Relaxed structures from a DFT study of Pd on Ga's site in Ga3AlP4 (P-43m)

They can include metastable forms and reference structures, such as a clean host or a free molecule. Learned potentials proposed many of the starting structures, and made any amorphous part.

A periodic cell (Al6Ga17P24Pd, net moment 1 μB), relaxed in HSE06 with forces of up to 0.11 eV/Å left:
48
Lattice="-5.4595 -5.4595 5.4595 -5.4595 5.4595 5.4595 -5.4595 0 -10.9189" pbc="T T T"
P -6.813 -1.306 -9.542
Ga -8.177 0.08 -8.174
P -9.521 -1.346 -6.838
P -6.945 1.508 -6.714
Ga -8.065 -2.7 -5.569
Al -5.468 0.087 -5.482
Al -10.907 -5.374 -5.437
Al -10.916 -0.071 -5.421
Ga -8.308 2.764 -5.352
P -9.428 -3.957 -4.207
P -12.248 -1.502 -4.056
P -6.789 -1.336 -4.126
P -9.607 1.329 -4.043
Pd -10.916 -2.979 -2.73
Ga -13.613 -0.07 -2.73
Ga -8.222 -0.072 -2.731
Ga -2.726 -0.007 -2.729
Ga -5.48 2.73 -2.729
Ga -10.915 2.761 -2.73
P -9.59 -1.5 -1.398
P -4.091 -1.368 -1.359
P -12.224 1.329 -1.419
P -6.857 1.342 -1.384
P -9.561 4.154 -1.375
Ga -8.172 -2.744 0.015
Al -10.918 -0.069 -0.036
Al -5.473 0.003 -0.006
Ga -8.203 2.743 -0.023
P -9.561 1.342 1.328
P -9.547 -4.085 1.381
P -6.818 -1.361 1.371
P -12.311 -1.346 1.383
P -4.116 1.373 1.355
P -6.823 4.09 1.36
Ga -5.433 -2.727 2.729
Ga -8.188 0.01 2.73
Ga -13.654 0.079 2.715
Ga -10.906 2.731 2.711
Ga -5.468 2.728 2.749
P -6.824 -4.082 4.08
P -9.559 -1.361 4.089
P -6.813 1.339 4.134
P -12.258 1.373 4.104
P -4.129 4.123 4.124
Ga -8.203 -2.743 5.444
Al -10.903 0.003 5.468
Ga -8.171 2.744 5.481
P -9.518 1.345 6.843

A periodic cell (Al6Ga17P24Pd, charge +2, net moment 1 μB), relaxed in DD-RSH-CAM:
48
Lattice="-5.4595 -5.4595 5.4595 -5.4595 5.4595 5.4595 -5.4595 0 -10.9189" pbc="T T T"
P -6.899 1.435 -6.785
Ga -8.138 -2.678 -5.539
Al -10.882 -0.027 -5.455
Al -5.421 0.037 -5.484
Ga -8.26 2.784 -5.402
P -9.501 -4.032 -4.151
P -6.806 -1.344 -4.144
P -9.583 1.352 -4.086
P -4.107 1.368 -4.084
P -12.252 -1.427 -4.039
Ga -8.191 -0.021 -2.79
Pd -10.928 -2.838 -2.738
Ga -13.669 -0.017 -2.688
Ga -2.738 -0.025 -2.741
Ga -10.93 2.745 -2.739
Ga -5.472 2.714 -2.707
P -9.619 -1.425 -1.424
P -4.105 -1.38 -1.374
P -6.862 1.329 -1.372
P -12.274 1.354 -1.39
P -9.567 4.105 -1.375
Ga -8.193 -2.798 -0.016
Al -10.979 -0.023 -0.015
Al -5.479 -0.023 -0.025
Al -0.058 0.035 0.001
Ga -8.202 2.721 -0.013
P -6.857 -1.37 1.326
P -9.56 1.319 1.32
P -12.299 -1.358 1.384
P -1.372 -1.354 1.356
P -4.146 1.355 1.354
P -6.829 4.077 1.358
Ga -5.464 -2.741 2.687
Ga -8.201 -0.02 2.721
Ga -2.741 0.021 2.677
Ga -10.907 2.721 2.692
Ga -5.49 2.716 2.748
Ga -13.652 0.018 2.764
P -6.83 -4.089 4.064
P -9.546 -1.372 4.115
P -4.101 -1.355 4.063
P -6.836 1.313 4.123
P -12.252 1.359 4.085
P -4.138 4.114 4.123
Ga -8.204 -2.798 5.455
Al -10.922 -0.021 5.465
Ga -8.196 2.719 5.452
P -9.54 1.331 6.812

A periodic cell (Al6Ga17P24Pd, charge +1), relaxed in DD-RSH-CAM with forces of up to 0.17 eV/Å left:
48
Lattice="-5.4595 -5.4595 5.4595 -5.4595 5.4595 5.4595 -5.4595 0 -10.9189" pbc="T T T"
P -6.817 -1.313 -9.556
Ga -8.177 0.07 -8.197
P -6.957 1.515 -6.702
Ga -8.082 -2.687 -5.602
Al -5.473 0.071 -5.484
Al -10.89 -0.057 -5.441
Ga -8.317 2.781 -5.339
P -9.444 -3.953 -4.237
P -6.809 -1.345 -4.144
P -9.617 1.335 -4.053
P -4.113 1.364 -4.083
P -12.187 -1.486 -4.015
Ga -8.234 -0.068 -2.768
Pd -10.928 -3.014 -2.74
Ga -13.626 -0.066 -2.71
Ga -2.739 -0.019 -2.738
Ga -5.478 2.72 -2.707
Ga -10.926 2.764 -2.739
P -9.678 -1.484 -1.455
P -4.105 -1.385 -1.372
P -12.236 1.336 -1.426
P -6.876 1.319 -1.385
P -9.579 4.149 -1.377
Ga -8.221 -2.784 -0.029
Al -10.968 -0.055 -0.031
Al -5.48 -0.016 -0.026
Ga -8.217 2.731 -0.032
P -6.858 -1.373 1.321
P -9.571 1.321 1.313
P -12.311 -1.347 1.399
P -4.137 1.355 1.353
P -6.836 4.074 1.355
Ga -5.454 -2.738 2.687
Ga -8.201 -0.012 2.719
Ga -13.678 0.069 2.72
Ga -10.921 2.72 2.693
Ga -5.484 2.716 2.747
P -4.086 -1.347 4.049
P -6.823 -4.09 4.064
P -9.54 -1.372 4.123
P -6.83 1.312 4.132
P -12.265 1.357 4.091
P -4.138 4.114 4.12
Al -5.47 -5.392 5.463
Ga -8.179 -2.786 5.471
Al -10.92 -0.015 5.468
Ga -8.18 2.733 5.47
P -9.52 1.321 6.823

A periodic cell (Al6Ga17P24Pd, net moment 3 μB), relaxed in DD-RSH-CAM:
48
Lattice="-5.4595 -5.4595 5.4595 -5.4595 5.4595 5.4595 -5.4595 0 -10.9189" pbc="T T T"
Al -5.466 0.008 -10.91
P -6.82 -1.361 -9.556
Ga -8.185 0 -8.19
P -9.558 -1.365 -6.817
P -6.823 1.356 -6.818
P -9.561 4.102 -6.815
Ga -8.189 -2.727 -5.454
Al -10.908 -0.001 -5.453
Al -5.448 0.006 -5.465
Ga -8.185 2.731 -5.465
P -9.558 -4.094 -4.093
P -12.276 -1.36 -4.097
P -6.813 -1.359 -4.101
P -9.554 1.365 -4.099
P -4.092 1.362 -4.099
Pd -10.921 -2.73 -2.724
Ga -13.644 -0.004 -2.722
Ga -8.187 -0.003 -2.74
Ga -2.727 -0.002 -2.73
Ga -10.917 2.729 -2.73
P -9.555 -1.358 -1.363
P -4.094 -1.362 -1.357
P -12.28 1.366 -1.36
P -6.817 1.361 -1.368
P -9.554 4.098 -1.363
Ga -8.19 -2.732 -0.008
Al -10.926 -0.002 -0.007
Al -5.46 0 -0.001
Ga -8.188 2.725 -0.005
P -12.277 -1.363 1.36
P -6.823 -1.36 1.36
P -9.558 1.359 1.359
P -4.097 1.358 1.359
P -6.819 4.097 1.357
Ga -10.912 -2.728 2.727
Ga -5.461 -2.729 2.731
Ga -13.651 0.003 2.729
Ga -8.186 0.001 2.73
Ga -10.916 2.729 2.732
Ga -5.456 2.731 2.727
P -6.821 -4.097 4.099
P -9.552 -1.36 4.099
P -12.276 1.358 4.099
P -6.813 1.36 4.1
Ga -8.183 -2.731 5.465
Al -10.915 0.001 5.46
Ga -8.186 2.725 5.463
P -9.556 1.36 6.827

A periodic cell (Al6Ga17P24Pd, charge -1, net moment 2 μB), relaxed in DD-RSH-CAM:
48
Lattice="-5.4595 -5.4595 5.4595 -5.4595 5.4595 5.4595 -5.4595 0 -10.9189" pbc="T T T"
P -6.813 -1.32 -9.549
Ga -8.182 0.034 -8.146
P -9.558 -1.363 -6.818
P -6.903 1.411 -6.738
Ga -8.128 -2.733 -5.512
Al -5.49 0.042 -5.47
Al -10.885 -5.419 -5.449
Al -10.927 -0.034 -5.427
Ga -8.245 2.727 -5.409
P -9.467 -4.054 -4.184
P -6.806 -1.357 -4.101
P -9.589 1.35 -4.065
P -12.228 -1.411 -4.043
Pd -10.915 -2.904 -2.732
Ga -5.464 -2.732 -2.729
Ga -13.62 -0.035 -2.74
Ga -8.215 -0.038 -2.721
Ga -2.727 0.002 -2.729
Ga -10.917 2.747 -2.73
P -9.609 -1.411 -1.413
P -4.098 -1.361 -1.355
P -12.243 1.35 -1.395
P -6.828 1.359 -1.376
P -9.562 4.14 -1.369
Ga -8.214 -2.708 -0.03
Al -10.907 -0.033 -0.029
Al -5.467 0.008 0.002
Ga -8.199 2.743 -0.02
P -9.563 1.361 1.348
P -9.547 -4.095 1.357
P -12.276 -1.365 1.362
P -6.828 -1.362 1.359
P -4.093 1.358 1.356
P -6.817 4.098 1.356
Ga -10.913 -2.729 2.722
Ga -5.46 -2.727 2.737
Ga -13.65 0.034 2.687
Ga -8.188 0.013 2.73
Ga -5.451 2.726 2.729
P -6.826 -4.092 4.103
P -9.547 -1.362 4.101
P -12.281 1.359 4.105
P -6.81 1.36 4.113
P -4.11 4.102 4.101
Ga -8.162 -2.708 5.489
Al -10.909 0.008 5.459
Ga -8.175 2.743 5.478
P -9.547 1.36 6.835

A periodic cell (Al6Ga17P24Pd, charge -2, net moment 1 μB), relaxed in DD-RSH-CAM:
48
Lattice="-5.4595 -5.4595 5.4595 -5.4595 5.4595 5.4595 -5.4595 0 -10.9189" pbc="T T T"
P -6.804 -1.316 -9.539
Ga -8.157 0.054 -8.121
P -9.527 -1.364 -6.798
P -6.839 1.442 -6.788
Ga -8.133 -2.773 -5.478
Al -5.505 0.051 -5.481
Al -10.858 -5.411 -5.431
Al -10.948 -0.056 -5.424
Ga -8.226 2.686 -5.434
P -9.523 -4.019 -4.13
P -6.798 -1.361 -4.093
P -9.585 1.324 -4.059
P -4.086 1.357 -4.101
Ga -13.604 -0.066 -2.769
Pd -10.906 -2.737 -2.723
Ga -5.457 -2.721 -2.711
Ga -8.214 -0.063 -2.682
Ga -2.721 0.007 -2.727
Ga -10.911 2.731 -2.725
P -12.235 1.323 -1.392
P -6.813 1.369 -1.377
P -9.56 4.143 -1.37
P -6.819 -4.096 -1.347
P -9.523 -1.43 -1.318
P -4.085 -1.35 -1.338
Ga -8.157 -2.695 0.033
Al -10.87 -0.052 -0.024
Al -5.461 0.019 0.015
Ga -8.198 2.745 -0.024
P -12.296 -1.36 1.348
P -6.782 -1.351 1.408
P -9.562 1.378 1.362
P -4.079 1.362 1.354
P -6.816 4.103 1.35
Ga -10.93 -2.72 2.694
Ga -8.18 0.029 2.735
Ga -13.667 0.056 2.671
Ga -5.441 2.733 2.722
Ga -5.435 -2.724 2.774
P -6.819 -4.104 4.112
P -9.581 -1.348 4.062
P -6.799 1.377 4.111
P -4.103 4.096 4.102
Ga -8.203 -2.692 5.434
Al -10.904 0.019 5.458
Ga -8.164 2.746 5.493
P -6.832 -1.44 6.794
P -9.546 1.367 6.846

A periodic cell (Al6Ga17P24Pd, charge -3), relaxed in DD-RSH-CAM:
48
Lattice="-5.4595 -5.4595 5.4595 -5.4595 5.4595 5.4595 -5.4595 0 -10.9189" pbc="T T T"
P -6.805 -1.345 -9.553
Ga -8.158 0.001 -8.106
P -6.775 1.361 -6.851
P -9.558 -1.394 -6.788
Al -5.526 -0.004 -5.483
Ga -8.152 2.638 -5.515
Ga -8.205 -2.82 -5.424
P -9.577 -4.099 -4.084
P -12.243 -1.385 -4.092
P -6.827 -1.392 -4.079
P -9.556 1.344 -4.1
P -4.083 1.339 -4.136
Pd -10.908 -2.744 -2.74
Ga -5.473 -2.735 -2.709
Ga -8.219 -0.039 -2.686
Ga -2.719 0.007 -2.74
Ga -10.909 2.702 -2.74
P -9.57 -1.386 -1.387
P -4.085 -1.358 -1.351
P -12.258 1.345 -1.377
P -6.789 1.378 -1.38
P -9.558 4.113 -1.38
Ga -8.213 -2.67 -0.04
Al -16.292 -0.004 0.012
Al -10.859 -0.034 -0.046
Al -5.451 0.015 0.01
Ga -8.196 2.732 -0.029
P -12.258 -1.394 1.31
P -4.051 1.345 1.346
P -6.808 4.1 1.336
P -6.803 -1.363 1.378
P -9.563 1.38 1.369
Ga -13.661 -0.004 2.63
Ga -10.9 -2.731 2.679
Ga -8.181 0.019 2.726
Ga -5.421 2.724 2.693
Ga -5.463 -2.73 2.764
P -6.815 -4.124 4.12
P -9.562 -1.366 4.069
P -12.306 1.344 4.091
P -6.793 1.384 4.075
Al -10.909 0.018 5.434
Ga -8.141 -2.669 5.48
Al -5.496 -0.033 5.487
Ga -8.164 2.73 5.474
P -9.57 1.376 6.829
Ga -8.136 -0.039 8.127
P -9.53 -1.389 9.524

A periodic cell (Al6Ga17P24Pd, charge -2, net moment 1 μB), relaxed in DD-RSH-CAM:
48
Lattice="-5.4595 -5.4595 5.4595 -5.4595 5.4595 5.4595 -5.4595 0 -10.9189" pbc="T T T"
P -6.806 -1.342 -9.554
Ga -8.159 0.002 -8.117
P -9.567 -1.383 -6.801
P -6.805 1.34 -6.778
Al -5.484 -0.015 -5.466
Ga -8.172 2.671 -5.483
Ga -8.177 -2.782 -5.449
P -9.485 -4.1 -4.076
P -6.802 -1.391 -4.087
P -12.269 -1.292 -4.091
P -9.56 1.355 -4.095
Pd -10.959 -2.789 -2.802
Ga -8.208 -0.041 -2.725
Ga -2.705 0.005 -2.73
Ga -10.906 2.719 -2.738
P -9.6 -1.429 -1.458
P -14.998 -1.363 -1.37
P -4.085 -1.364 -1.366
P -12.258 1.357 -1.384
P -6.803 1.354 -1.383
P -9.541 4.103 -1.376
Ga -8.217 -2.706 -0.067
Al -10.888 -0.053 -0.071
Al -16.303 0.022 0.036
Al -5.442 0.01 0.002
Ga -8.183 2.726 -0.024
P -9.528 -4.117 1.338
P -12.24 -1.403 1.327
P -6.827 -1.364 1.339
P -9.557 1.345 1.333
P -6.803 4.098 1.344
P -4.057 1.352 1.359
Ga -10.886 -2.744 2.702
Ga -5.476 -2.717 2.743
Ga -13.616 -0.028 2.666
Ga -8.18 0.008 2.716
Ga -10.912 2.707 2.729
Ga -5.423 2.738 2.708
P -6.806 -4.106 4.125
P -9.543 -1.368 4.086
P -12.272 1.339 4.089
P -6.804 1.387 4.065
Al -10.901 0.008 5.446
Ga -8.135 -2.677 5.499
Al -5.483 0.002 5.464
Ga -8.166 2.737 5.465
P -9.578 1.394 6.82
Ga -8.182 0.009 8.152

A periodic cell (Al6Ga17P24Pd, charge +3), relaxed in DD-RSH-CAM:
48
Lattice="-5.4595 -5.4595 5.4595 -5.4595 5.4595 5.4595 -5.4595 0 -10.9189" pbc="T T T"
P -6.838 1.387 -6.836
Ga -8.181 -2.657 -5.486
Al -10.868 0.01 -5.472
Al -5.382 0.015 -5.471
Ga -8.22 2.8 -5.439
P -9.585 -4.044 -4.061
P -12.272 -1.397 -4.071
P -6.806 -1.337 -4.131
P -9.557 1.371 -4.103
P -4.108 1.38 -4.075
Ga -8.164 0.018 -2.798
Pd -10.942 -2.724 -2.713
Ga -13.684 0.012 -2.666
Ga -2.741 -0.018 -2.735
Ga -10.93 2.74 -2.73
Ga -5.47 2.726 -2.699
P -9.581 -1.394 -1.393
P -4.106 -1.368 -1.371
P -6.851 1.343 -1.359
P -12.303 1.374 -1.354
P -9.556 4.075 -1.361
Ga -8.17 -2.802 0.01
Al -10.99 0.007 0.008
Al -5.477 -0.02 -0.019
Al -0.099 0.023 0.012
Ga -8.185 2.718 0.012
P -6.848 -1.361 1.339
P -9.552 1.325 1.334
P -12.301 -1.348 1.389
P -4.151 1.364 1.365
P -6.827 4.09 1.37
Ga -5.463 -2.741 2.69
Ga -8.198 -0.02 2.726
Ga -2.746 0.001 2.65
Ga -10.9 2.724 2.7
Ga -13.655 0.006 2.804
Ga -5.495 2.726 2.754
P -6.831 -4.08 4.068
P -9.549 -1.359 4.116
P -4.105 -1.35 4.071
P -6.84 1.324 4.119
P -12.246 1.367 4.089
P -4.14 4.128 4.134
Ga -8.224 -2.803 5.442
Ga -8.211 2.712 5.441
Al -10.925 -0.021 5.472
P -9.544 1.334 6.811
P -6.843 4.075 6.816

A periodic cell (Al6Ga17P24Pd, charge -1), relaxed in DD-RSH-CAM:
48
Lattice="-5.4595 -5.4595 5.4595 -5.4595 5.4595 5.4595 -5.4595 0 -10.9189" pbc="T T T"
P -6.804 -1.297 -9.535
Ga -8.154 0.109 -8.152
P -9.497 -1.338 -6.825
P -6.884 1.538 -6.752
Ga -8.073 -2.738 -5.545
Al -5.48 0.104 -5.494
Al -10.893 -5.357 -5.423
Al -10.947 -0.104 -5.419
Ga -8.302 2.722 -5.377
P -9.487 -3.923 -4.168
P -6.779 -1.337 -4.133
P -4.086 1.366 -4.076
P -9.612 1.288 -4.043
Ga -13.604 -0.109 -2.765
Ga -5.515 2.729 -2.764
Pd -10.915 -2.777 -2.728
Ga -8.228 -0.113 -2.698
Ga -2.726 -0.017 -2.73
Ga -10.918 2.738 -2.732
P -12.22 1.29 -1.416
P -6.856 1.339 -1.383
P -9.575 4.161 -1.383
P -9.51 -1.539 -1.304
P -4.091 -1.368 -1.344
Al -10.886 -0.102 -0.038
Al -5.475 0.005 0.001
Ga -8.213 2.748 -0.036
Ga -8.111 -2.737 0.078
P -9.566 1.345 1.325
P -4.121 1.37 1.349
P -6.819 4.088 1.347
P -6.772 -1.353 1.419
P -12.34 -1.338 1.364
Ga -8.189 0.02 2.732
Ga -13.681 0.107 2.694
Ga -10.904 2.735 2.714
Ga -5.465 2.733 2.749
Ga -5.404 -2.729 2.762
P -9.607 -1.357 4.042
P -6.827 -4.094 4.079
P -6.806 1.343 4.134
P -12.254 1.37 4.108
P -4.133 4.127 4.131
Ga -8.262 -2.737 5.38
Al -10.902 0.006 5.459
Ga -8.16 2.745 5.494
P -6.865 -1.541 6.768
P -9.521 1.341 6.844

A periodic cell (Al6Ga17P24Pd, charge +1, net moment 2 μB), relaxed in DD-RSH-CAM:
48
Lattice="-5.4595 -5.4595 5.4595 -5.4595 5.4595 5.4595 -5.4595 0 -10.9189" pbc="T T T"
P -6.814 -1.345 -9.551
P -9.525 -1.341 -6.835
P -6.85 1.456 -6.795
Ga -8.13 -2.694 -5.509
Al -5.42 0.053 -5.481
Al -10.898 -0.039 -5.445
Ga -8.245 2.769 -5.413
P -9.525 -4.009 -4.121
P -6.788 -1.336 -4.131
P -9.572 1.338 -4.08
Ga -8.193 -0.042 -2.754
Pd -10.917 -2.73 -2.726
Ga -13.645 -0.035 -2.709
Ga -2.725 -0.017 -2.73
Ga -10.916 2.739 -2.73
Ga -5.482 2.724 -2.727
P -4.092 -1.369 -1.357
P -12.26 1.34 -1.38
P -6.847 1.335 -1.371
P -9.558 4.114 -1.369
P -9.537 -1.446 -1.331
Ga -8.138 -2.773 0.041
Al -10.938 -0.034 -0.008
Al -5.468 -0.01 -0.007
Ga -8.191 2.729 -0.011
P -9.555 1.339 1.333
P -9.55 -4.089 1.385
P -6.809 -1.359 1.376
P -12.307 -1.344 1.38
P -4.127 1.363 1.36
P -6.819 4.088 1.358
Ga -5.431 -2.731 2.724
Ga -8.189 -0.001 2.73
Ga -2.711 0.048 2.703
Ga -10.897 2.731 2.711
Ga -5.476 2.727 2.749
Ga -13.658 0.046 2.753
P -6.82 -4.086 4.076
P -9.568 -1.361 4.084
P -6.817 1.334 4.128
P -12.247 1.365 4.098
P -4.129 4.122 4.127
Ga -8.234 -2.773 5.417
Al -5.49 -5.408 5.478
Al -10.908 -0.008 5.466
Ga -8.181 2.728 5.468
P -6.848 -1.447 6.805
P -9.531 1.34 6.829

A periodic cell (Al6Ga17P24Pd, net moment 1 μB), relaxed in DD-RSH-CAM with forces of up to 0.15 eV/Å left:
48
Lattice="-5.4595 -5.4595 5.4595 -5.4595 5.4595 5.4595 -5.4595 0 -10.9189" pbc="T T T"
P -6.81 -1.3 -9.544
Ga -8.171 0.088 -8.172
P -9.522 -1.339 -6.84
P -6.942 1.512 -6.7
Ga -8.06 -2.695 -5.576
Al -5.467 0.09 -5.481
Al -10.908 -5.371 -5.439
Al -10.916 -0.073 -5.42
Ga -8.313 2.77 -5.345
P -9.432 -3.952 -4.219
P -12.232 -1.508 -4.053
P -6.785 -1.332 -4.128
P -9.612 1.323 -4.044
Pd -10.916 -2.997 -2.729
Ga -13.607 -0.077 -2.732
Ga -8.229 -0.079 -2.73
Ga -2.726 -0.008 -2.729
Ga -5.482 2.73 -2.727
Ga -10.915 2.764 -2.73
P -9.607 -1.506 -1.401
P -4.094 -1.367 -1.355
P -12.219 1.324 -1.419
P -6.858 1.335 -1.384
P -9.564 4.161 -1.373
Ga -8.176 -2.742 0.011
Al -10.918 -0.071 -0.036
Al -5.473 0.003 -0.007
Ga -8.204 2.743 -0.026
P -9.563 1.337 1.323
P -9.55 -4.086 1.38
P -6.816 -1.359 1.366
P -12.31 -1.339 1.385
P -4.119 1.371 1.352
P -6.82 4.091 1.356
Ga -5.431 -2.726 2.726
Ga -8.188 0.009 2.73
Ga -13.66 0.088 2.713
Ga -10.905 2.73 2.71
Ga -5.469 2.727 2.75
P -6.822 -4.083 4.08
P -9.56 -1.36 4.094
P -6.811 1.335 4.139
P -12.255 1.371 4.108
P -4.133 4.128 4.126
Ga -8.198 -2.742 5.447
Al -10.902 0.004 5.468
Ga -8.17 2.744 5.484
P -9.517 1.338 6.843

A periodic cell (Al6Ga17P24Pd, charge +1, net moment 4 μB), relaxed in HSE06 with forces of up to 0.16 eV/Å left:
48
Lattice="-5.4595 -5.4595 5.4595 -5.4595 5.4595 5.4595 -5.4595 0 -10.9189" pbc="T T T"
Al -5.468 0.009 -10.904
P -9.554 -1.363 -6.81
P -6.831 1.366 -6.813
Ga -8.171 -2.731 -5.453
Al -5.44 -0.01 -5.471
Ga -8.2 2.728 -5.468
Al -10.904 0.005 -5.445
P -9.546 -4.079 -4.099
P -6.81 -1.355 -4.099
P -9.547 1.371 -4.092
P -12.276 4.093 -4.091
Pd -10.918 -2.727 -2.729
Ga -13.647 0.001 -2.725
Ga -8.18 -0.001 -2.742
Ga -2.724 -0.009 -2.728
Ga -10.909 2.725 -2.728
P -6.823 -4.085 -1.37
P -9.542 -1.351 -1.369
P -4.091 -1.361 -1.358
P -12.279 1.371 -1.37
P -6.816 1.372 -1.367
P -9.545 4.093 -1.37
Ga -8.185 -2.717 -0.01
Al -10.918 -0.001 -0.011
Al -5.463 -0.001 0.001
Ga -8.188 2.724 -0.004
P -9.546 -4.08 1.356
P -12.275 -1.354 1.357
P -6.818 -1.361 1.366
P -9.548 1.36 1.36
P -4.089 1.375 1.368
P -6.821 4.098 1.362
Ga -10.913 -2.733 2.723
Ga -5.461 -2.732 2.73
Ga -13.648 -0.002 2.728
Ga -8.187 -0.002 2.732
Ga -2.75 -0.027 2.713
Ga -10.907 2.725 2.73
Ga -5.464 2.731 2.731
P -6.829 -4.083 4.099
P -9.553 -1.357 4.093
P -6.819 1.36 4.096
Ga -8.183 -2.719 5.464
Al -10.924 0 5.453
Ga -8.19 2.72 5.463
P -6.824 -1.349 6.82
P -9.556 1.367 6.826
P -9.559 -1.346 9.56

A periodic cell (Al6Ga17P24Pd, charge +1, net moment 2 μB), relaxed in HSE06:
48
Lattice="-5.4595 -5.4595 5.4595 -5.4595 5.4595 5.4595 -5.4595 0 -10.9189" pbc="T T T"
P -6.813 -1.35 -9.547
Ga -8.173 0.019 -8.198
P -9.557 -1.348 -6.819
P -6.82 1.38 -6.758
Ga -8.164 -2.697 -5.481
Al -10.926 -5.431 -5.441
Al -5.418 0.005 -5.439
Ga -8.196 2.761 -5.43
P -9.487 -4.067 -4.074
P -6.81 -1.361 -4.106
P -12.279 -1.308 -4.089
P -9.557 1.373 -4.095
P -4.07 1.355 -4.075
Pd -10.971 -2.775 -2.775
Ga -8.196 -0.015 -2.774
Ga -2.705 -0.007 -2.715
Ga -10.912 2.741 -2.726
Ga -5.447 2.713 -2.723
P -9.613 -1.445 -1.431
P -4.089 -1.369 -1.369
P -6.839 1.34 -1.371
P -12.284 1.379 -1.371
P -9.546 4.098 -1.359
P -15.004 -1.344 -1.35
Ga -8.191 -2.777 -0.013
Al -10.967 -0.02 -0.025
Al -5.453 -0.002 -0.005
Ga -8.187 2.718 -0.003
P -6.845 -1.359 1.34
P -9.564 1.336 1.333
P -12.277 -1.366 1.383
P -4.095 1.372 1.37
P -6.82 4.09 1.358
Ga -5.458 -2.714 2.715
Ga -8.195 -0.003 2.718
Ga -10.911 2.72 2.723
Ga -5.457 2.745 2.737
Ga -13.624 -0.005 2.762
P -6.804 -4.076 4.099
P -9.55 -1.361 4.098
P -12.256 1.355 4.102
P -6.833 1.37 4.082
Al -5.445 0.036 5.442
Ga -8.181 -2.742 5.464
Al -10.906 -0.004 5.474
Ga -8.181 2.738 5.46
P -9.553 1.379 6.821
Ga -8.206 0.034 8.207

A periodic cell (Al6Ga17P24Pd, charge -1, net moment 2 μB), relaxed in HSE06:
48
Lattice="-5.4595 -5.4595 5.4595 -5.4595 5.4595 5.4595 -5.4595 0 -10.9189" pbc="T T T"
P -6.926 1.301 -6.857
Al -5.498 0.022 -5.506
Ga -8.201 2.7 -5.486
Al -10.927 -5.431 -5.42
Ga -8.2 -2.755 -5.427
Al -10.926 -0.037 -5.411
P -9.591 -4.047 -4.055
P -6.808 -1.362 -4.105
P -9.561 1.368 -4.087
P -12.254 -1.421 -4.048
Ga -13.631 -0.027 -2.732
Ga -2.757 0.011 -2.745
Ga -8.131 0.051 -2.738
Ga -10.927 2.723 -2.727
Pd -10.918 -2.736 -2.578
P -4.105 -1.37 -1.371
P -9.463 -1.299 -1.415
P -12.286 1.364 -1.36
P -6.777 1.415 -1.375
P -9.556 4.11 -1.379
P -15.032 -1.344 -1.344
Ga -8.186 -2.7 -0.041
Al -10.882 -0.013 -0.048
Al -5.459 0.012 -0.003
Ga -8.189 2.743 -0.016
P -9.563 -4.078 1.324
P -12.272 -1.365 1.32
P -6.813 -1.368 1.364
P -1.381 -1.367 1.374
P -9.545 1.365 1.355
P -4.109 1.362 1.375
P -6.832 4.104 1.368
Ga -5.482 -2.76 2.741
Ga -10.894 -2.693 2.704
Ga -13.659 0.009 2.684
Ga -8.169 0.013 2.728
Ga -10.926 2.72 2.718
Ga -5.462 2.741 2.744
Ga -2.796 -0.055 2.752
P -6.855 -4.112 4.101
P -9.53 -1.353 4.094
P -4.137 -1.416 4.122
P -12.283 1.349 4.084
P -6.808 1.358 4.118
Ga -8.179 -2.721 5.491
Al -10.919 -0.004 5.452
Ga -8.189 2.727 5.462
P -9.555 1.351 6.826

A periodic cell (Al6Ga17P24Pd, charge +1, net moment 4 μB), relaxed in DD-RSH-CAM with forces of up to 0.15 eV/Å left:
48
Lattice="-5.4595 -5.4595 5.4595 -5.4595 5.4595 5.4595 -5.4595 0 -10.9189" pbc="T T T"
P -6.824 -1.366 -9.552
Ga -8.187 -0.009 -8.189
P -9.562 -1.353 -6.809
P -6.827 1.369 -6.813
Al -5.447 0.002 -5.473
Ga -8.202 2.725 -5.466
Ga -8.178 -2.734 -5.444
Al -10.915 -0.002 -5.446
P -9.555 -4.094 -4.098
P -12.283 -1.351 -4.092
P -6.811 -1.345 -4.099
P -9.558 1.366 -4.091
Pd -10.923 -2.728 -2.719
Ga -13.649 -0.004 -2.72
Ga -8.187 -0.001 -2.734
Ga -2.729 -0.009 -2.732
Ga -10.925 2.723 -2.729
Ga -5.454 2.727 -2.73
P -6.82 -4.09 -1.362
P -4.093 -1.359 -1.357
P -9.557 -1.348 -1.359
P -12.284 1.367 -1.36
P -6.811 1.361 -1.361
P -9.559 4.094 -1.362
Ga -8.191 -2.72 -0.01
Al -10.928 0.002 -0.011
Al -5.453 -0.002 0.007
Al -0.013 -0.004 0.014
Ga -8.187 2.717 -0.006
P -9.55 -4.088 1.354
P -12.279 -1.358 1.351
P -6.819 -1.359 1.362
P -9.556 1.355 1.361
P -4.092 1.368 1.367
P -6.821 4.098 1.354
Ga -5.461 -2.734 2.736
Ga -13.632 -0.017 2.741
Ga -8.187 -0.005 2.729
Ga -10.908 2.728 2.732
Ga -5.466 2.726 2.729
P -6.825 -4.085 4.104
P -9.56 -1.358 4.1
P -6.822 1.355 4.101
Ga -8.185 -2.719 5.468
Al -10.914 -0.001 5.46
Ga -8.186 2.72 5.464
P -9.56 1.365 6.826
P -9.567 -1.35 9.561
